First-principles data

Formula & Case & Functional & Remark & Result \\
\hline
Si dangling bond back-bonded to three O atoms near the interface of SiO₂ on Si₀.₅Ge₀.₅(001) strained to Si & 3.6 Å into the amorphous SiO2 from interface 2, total charge 0, reaction: Si-F + H2O → Si-OH + HF & HISS & one path at one site in one model; the products have a lower arrangement; not checked against measurements & reverse barrier 0.70 eV; reaction energy (final less initial state) 0.69 eV \\
β phase of the c(4×4) reconstruction of clean AlAs(001) & reaction SiH4(g) → SiH3* + H* (dissociative adsorption) at the two atoms of one dimer (bare As and bare As), the dimer is the middle one of its block, 1.28 nm² cell & HSE06-D3(BJ)//r2SCAN+rVV10 & r2SCAN+rVV10 missed its lab check on barriers; other bonds change too & reverse barrier 0.75 eV \\
vacant O site near the interface of the HfO₂/SiO₂ stack on the (110) face of Si & 2.0 Å into the amorphous SiO2 from interface 3, the second interface of SiO2 with HfO2, total charge +1, reaction: H in the O vacancy → the vacancy + H on a nearby anion & r2SCAN meta-GGA & one path at one site in one model; the products have a lower arrangement; not checked against measurements & reverse barrier 0.34 eV; reaction energy (final less initial state) 2.33 eV \\
a-ZrO₂/a-Al₂O₃ interface with a nearby oxygen vacancy & 1.9 Å into the amorphous Al2O3 from interface 1, total charge +2, reaction: H in the O vacancy + H on a nearby anion → the vacancy + H2 & HSE06 hybrid DFT & one path at one site in one model; an end point may not be fully relaxed; the products have a lower arrangement; not checked against measurements & reverse barrier 0.09 eV \\
fluorinated anatase TiO2(001), with 4.7 terminal F per nm² & etch step *TiF + *O + HF(g) + HF(g) → *TiF-F + *O-H + HF(g) (HF splitting its H-F bond over TiF and O, with a second HF as the proton's relay), 1.28 nm² cell & ωB97M-V//r2SCAN+rVV10 & not checked against measurements; a higher saddle may lie on the way; the saddle covers only a later part of the step; the saddle covers only part of the step & reverse barrier (from an intermediate) 0.88 eV \\
H-terminated Si(001)-(2×1) with one subsurface C atom directly below the reaction site & reaction BH3(g) + H* → BH2* + H2(g) (exchange with a surface group; the two bonds swap partners) at a surface Si atom, 2.36 nm² cell & ωB97M-V//r2SCAN+rVV10 with a CCSD(T) cluster correction & not checked against measurements; a barrierless path may exist; a higher saddle may lie on the way; the saddle covers only a later part of the step; the saddle covers only part of the step; the saddle may be that of another motion & reverse barrier (from the adsorbed products) 0.07 eV \\
Br-terminated Ge(100)-(2×1) (one Br per dimer atom) & etch step (*Ge)GeBr3 + HBr(g) → *GeH + GeBr4(g) (HBr breaking the last Ge-Ge back bond; once the site has reacted with 2 HBr), 1.28 nm² cell & r2SCAN+rVV10 & this method missed its lab check on barriers; a barrierless path may exist; a higher saddle may lie on the way; includes the strain of a crowded layer; may include the relief of strain in an etched pit; the saddle covers only a later part of the step; the saddle covers only part of the step & reverse barrier (from the adsorbed products) 1.88 eV \\
hydroxylated β-Ga₂O₃(010) slab with a terminal OH density of 5.8 nm⁻² and a bridging OH density of 5.8 nm⁻² & etch step *Ga + *OH + HBr(g) → *Ga-Br + H2O(g) (HBr turning OH into H2O), 1.37 nm² cell & r2SCAN+rVV10 & not checked against measurements; a barrierless path may exist; a higher saddle may lie on the way; the saddle covers only a later part of the step; the saddle covers only part of the step & reverse barrier (from the adsorbed products) 0.60 eV \\
α-cristobalite SiO2(101) with 4.9 single silanols per nm² & etch step (*NH)2(*O)SiF + HF(g) + HF(g) → (*NH)2SiF2 + *OH + HF(g) (HF breaking the Si-O back bond, with a second HF as the proton's relay; NH in place of two of the site's O neighbours), 1.63 nm² cell & rev-vdW-DF2//r2SCAN+rVV10 & r2SCAN+rVV10 missed its lab check on barriers; a higher saddle may lie on the way; the saddle covers only a later part of the step; the saddle covers only part of the step & reverse barrier (from the adsorbed products) 1.04 eV \\
Si(100)-(2×1):H with one H on each dimer atom & etch step I(g) → I (on its neighbour Si and a further Si), with the surface's Si-Si parted (the first reaction of I• near the Si-Si back bond of (*Si)2(*SiH)SiI), 1.18 nm² cell & r2SCAN+rVV10 & this method missed its lab check on barriers; a barrierless path may exist; a lower path may exist; another bond may react more easily; semilocal DFT tends to lower or remove radicals' barriers; the saddle may be that of another motion & reverse barrier 0.18 eV \\
(0001) surface of β-Si₃N₄ covered by 6.0 NH₂ and 6.0 NH per nm² & reaction N-H* + Cu(acac)2 → N-Cu(acac)* + Hacac (first ligand exchange), 1.50 nm² cell & ωB97M-V//r2SCAN+rVV10 & r2SCAN+rVV10 missed its lab check on barriers; a higher saddle may lie on the way; the saddle covers only a later part of the step; the saddle covers only part of the step & reverse barrier (from the adsorbed products) -0.03 eV \\
hydroxylated bixbyite In₂O₃(111) surface with a bridging OH density of 3.4 nm⁻² & reaction O-H* + O-Sn(NMe2)3* → (O)2Sn(NMe2)2* + HNMe2 (later ligand exchange; following O-H* + Sn(NMe2)4 → O-Sn(NMe2)3* + HNMe2; the grafted Sn is bonded to one O of the surface), 1.78 nm² cell & r2SCAN+rVV10 & this method missed its lab check on barriers; a higher saddle may lie on the way; the saddle covers only a later part of the step; the saddle covers only part of the step & reverse barrier (from the adsorbed products) 0.01 eV \\
C adatom with one dangling bond and three Si back-bonds, positioned over a second-layer C, near the 4H-SiC/SiO₂ interface on the polar faces & 0.5 Å into the amorphous SiO2 from interface 1, the Si face, (0001), of 4H-SiC against SiO2, total charge 0, reaction: among the atoms of C• + H2O, a step that breaks Si-C and O-H and forms C-H & HSE06 hybrid DFT & one path at one site in one model; a more direct path may be much lower; not checked against measurements & reverse barrier 3.22 eV \\